First-principles data

Nb<sub>4</sub>Co<sub>3</sub>Rh (#42) / HSE12s+SOC (remark: doubtful: it includes the strain energy of another functional's geometry) / mixing energy relative to NbRh and NbCo in the Pmma structure 29.78 meV per atom